When the (11-20) surface of NbW2AlN4 [P3m1] (7.5 Å film) is calculated with PBEsol, the density of states within about 0.2 eV of the Fermi level is 0.275 states/eV per atom. We ran HSE06 on the (100) surface of YMnFeGe2 [I-4m2] (3.9 Å film) and found that its density of states within about 0.2 eV of the Fermi level is 0.382 states/eV per atom, its spin polarisation near the Fermi level is 26.54 % and its largest spin moment on one atom is 4.003 μB. When the (010) face of orthorhombic Ti3W4 [Fmm2, No. 42] (film thickness 11.3 Å) is calculated with r²SCAN, the density of states within about 0.2 eV of the Fermi level is 1.181 states/eV per atom. When the (110) surface of RuRhAlSi [F-43m] (8.3 Å film) is calculated with HSE12s, the density of states within about 0.2 eV of the Fermi level is 0.326 states/eV per atom. We ran HSE06 on the (10-11) face of AlB2-type TaB2 (film thickness 16.6 Å) and found that its density of states within about 0.2 eV of the Fermi level is 0.221 states/eV per atom. We ran r²SCAN on hexagonal Nb4B2SnGe [P-6m2, No. 187] and found that its density of states within about 0.2 eV of the Fermi level is 0.485 states/eV per atom. We ran r²SCAN+rVV10 on monoclinic ScGeTe3 [P21/m, No. 11] and found that its density of states within about 0.2 eV of the Fermi level is 0.380 states/eV per atom. When the (11-20) face of trigonal LaSc2NO2 [P-3m1, No. 164] (film thickness 4.8 Å) is calculated with HSE06, the density of states within about 0.2 eV of the Fermi level is 0.275 states/eV per atom. When the (010) face of orthorhombic TaNb2Mo3 [Amm2, No. 38] (film thickness 9.6 Å) is calculated with WC, the density of states within about 0.2 eV of the Fermi level is 1.057 states/eV per atom. When hexagonal V4AlC2P [P-6m2, No. 187] is calculated with PBEsol, the density of states within about 0.2 eV of the Fermi level is 0.445 states/eV per atom, the shear modulus (Hill average) is 150.2 GPa, the Young's modulus (Hill average) is 362.2 GPa, the elastic constant C11 is 378.6 GPa, the elastic constant C12 is 88.94 GPa and the elastic constant C13 is 138.3 GPa. We ran r²SCAN+SOC on the (100) surface of Sc2PdCu2 [I4/mmm] (9.9 Å film) and found that its density of states within about 0.2 eV of the Fermi level is 0.494 states/eV per atom. When the (110) face of tetragonal LaAuCuGa2 [P4/nmm, No. 129] (film thickness 6.5 Å) is calculated with SOGGA, the density of states within about 0.2 eV of the Fermi level is 0.868 states/eV per atom. We ran HSE06 on the (101) surface of Cu2PSe4 [I-42m] (9.7 Å film) and found that its density of states within about 0.2 eV of the Fermi level is 0.571 states/eV per atom. When the (110) face of tetragonal Ta5Pd [P4/mmm, No. 123] (film thickness 9.3 Å) is calculated with PBEsol, the density of states within about 0.2 eV of the Fermi level is 1.072 states/eV per atom. We ran PBEsol on the (100) face of orthorhombic Ti5Sb [Cmmm, No. 65] (film thickness 12.0 Å) and found that its density of states within about 0.2 eV of the Fermi level is 1.323 states/eV per atom. When the (0001) face of heazlewoodite-type Ni3Se2 (film thickness 14.2 Å) is calculated with LDA, the density of states within about 0.2 eV of the Fermi level is 0.748 states/eV per atom. When the (001) surface of Zr2N [I41/amd] (4.8 Å film) is calculated with PBEsol, the density of states within about 0.2 eV of the Fermi level is 0.603 states/eV per atom. When Ba2SrTaO6 [C2/m] is calculated with HISS, the density of states within about 0.2 eV of the Fermi level is 0.615 states/eV per atom. When the (11-20) face of trigonal InAl2 [P-3m1, No. 164] (film thickness 6.0 Å) is calculated with r²SCAN (remark: doubtful), the density of states within about 0.2 eV of the Fermi level is 0.448 states/eV per atom. When tetragonal IrPtNi2Al4 [I4mm, No. 107] is calculated with HSE06, the density of states within about 0.2 eV of the Fermi level is 0.321 states/eV per atom. When the (001) face of orthorhombic Y6CoCu5 [Immm, No. 71] (film thickness 7.2 Å) is calculated with r²SCAN+rVV10 (remark: doubtful), the density of states within about 0.2 eV of the Fermi level is 0.820 states/eV per atom. When the (010) face of orthorhombic InBi [Pmmn, No. 59] (film thickness 14.1 Å) is calculated with HSE06 (remark: doubtful), the density of states within about 0.2 eV of the Fermi level is 0.444 states/eV per atom. We ran r²SCAN on the (001) surface of Rh2MoO6 [P42/mnm] (18.0 Å film) and found that its density of states within about 0.2 eV of the Fermi level is 0.339 states/eV per atom. We ran HSE06 on the (010) surface of PtAu5 [Cmmm] (17.9 Å film) (remark: doubtful: the k-mesh, or the interpolation on it, may be too coarse) and found that its density of states within about 0.2 eV of the Fermi level is 0.225 states/eV per atom. We ran MVS on the (100) surface of MgLaPd2Al [P4/nmm] (6.4 Å film) and found that its density of states within about 0.2 eV of the Fermi level is 0.625 states/eV per atom. We ran BEEF-vdW on the (10-11) face of rhombohedral TaMo6 [R-3m, No. 166] (film thickness 7.6 Å) and found that its density of states within about 0.2 eV of the Fermi level is 0.948 states/eV per atom. When TiAsS4 [P2/m] is calculated with HSE06+D3(BJ), the density of states within about 0.2 eV of the Fermi level is 0.223 states/eV per atom. When the (001) surface of Au5Ag6Ga [Immm] (6.0 Å film) is calculated with HSE06 (remark: doubtful), the density of states within about 0.2 eV of the Fermi level is 0.294 states/eV per atom. We ran BLYP on the (100) face of tetragonal Y2ScAu2 [P4/mbm, No. 127] (film thickness 11.9 Å) and found that its density of states within about 0.2 eV of the Fermi level is 1.125 states/eV per atom. When ScTaGa [P4/nmm] is calculated with BEEF-vdW, the density of states within about 0.2 eV of the Fermi level is 0.555 states/eV per atom. We ran PBEsol on the (100) face of orthorhombic Zr2AuC [Cmcm, No. 63] (film thickness 6.5 Å) and found that its density of states within about 0.2 eV of the Fermi level is 0.623 states/eV per atom. When the (100) face of tetragonal CaAl4 [I4/mmm, No. 139] (film thickness 4.3 Å) is calculated with r²SCAN (remark: doubtful), the density of states within about 0.2 eV of the Fermi level is 0.510 states/eV per atom.